Calculated properties

Within r2SCAN+SOC, electrons in Ag₂SiSe₃ [Cc, No. 9] is found to have a peak relaxation-time-normalized power factor at 900 K with S at least 100 μV K⁻¹ in absolute value of 9.5 ×10¹⁰ W/(m K² s).

Within HSE06+SOC, electrons in ordered Ge₀.₂₅Si₀.₇₅ [P4̄m2, No. 115] is found to have a peak thermoelectric power factor per relaxation time at room temperature of 8.7 ×10¹⁰ W/(m K² s), a peak thermoelectric power factor per relaxation time at 600 K of 35 ×10¹⁰ W/(m K² s) and a peak thermoelectric power factor per relaxation time at 900 K of 75 ×10¹⁰ W/(m K² s).

Electrons in M′-type SmTaO₄ was studied in HSE06, where its peak thermoelectric power factor per relaxation time at room temperature equals 10 ×10¹⁰ W/(m K² s), its peak thermoelectric power factor per relaxation time at 600 K equals 23 ×10¹⁰ W/(m K² s) and its peak thermoelectric power factor per relaxation time at 900 K equals 32 ×10¹⁰ W/(m K² s).

Electrons in niobium sulfide Nb₃S₅ [P1, No. 1] was studied in HSE06+SOC, where its peak thermoelectric power factor per relaxation time at room temperature equals 2.9 ×10¹⁰ W/(m K² s), its peak thermoelectric power factor per relaxation time at 600 K equals 1.2 ×10¹⁰ W/(m K² s) and its peak thermoelectric power factor per relaxation time at 900 K equals 0.051 ×10¹⁰ W/(m K² s).

Holes in ordered Cd₀.₅Zn₀.₅O [Pna2₁, No. 33] was studied in r2SCAN+SOC (remark: The undoped crystal's own electrons and holes change the coefficient by 10 μV/K or more up to 10¹⁹ per cm³ at 600 K and up to 10²⁰ at 900 K, and the second set's often at heavier doping and lower temperature too. Those values, of which some even have their sign reversed, hang on the gap, and on giving electrons and holes the same relaxation time. r2SCAN usually makes a gap too narrow. HSE06 gives these bands a gap of 1.59 eV), where its peak thermoelectric power factor per relaxation time at room temperature equals 12 ×10¹⁰ W/(m K² s), its peak thermoelectric power factor per relaxation time at 600 K equals 34 ×10¹⁰ W/(m K² s) and its peak thermoelectric power factor per relaxation time at 900 K equals 51 ×10¹⁰ W/(m K² s).

Within r2SCAN+SOC, holes in spinel MgGa₂O₄ is found to have a peak thermoelectric power factor per relaxation time at room temperature of 45 ×10¹⁰ W/(m K² s), a peak thermoelectric power factor per relaxation time at 600 K of 58 ×10¹⁰ W/(m K² s) and a peak thermoelectric power factor per relaxation time at 900 K of 60 ×10¹⁰ W/(m K² s).

Electrons in ZnGaAlTe4 [I-4] was studied in r2SCAN+SOC, where its peak thermoelectric power factor per relaxation time at room temperature equals 3.8 ×10¹⁰ W/(m K² s), its peak thermoelectric power factor per relaxation time at 600 K equals 14 ×10¹⁰ W/(m K² s) and its peak thermoelectric power factor per relaxation time at 900 K equals 29 ×10¹⁰ W/(m K² s).

Electrons in silver aluminum sulfide AgAlS₂ [R3̄m, No. 166] was studied in r2SCAN+SOC, where its peak thermoelectric power factor per relaxation time at room temperature equals 14 ×10¹⁰ W/(m K² s), its peak thermoelectric power factor per relaxation time at 600 K equals 39 ×10¹⁰ W/(m K² s) and its peak thermoelectric power factor per relaxation time at 900 K equals 70 ×10¹⁰ W/(m K² s).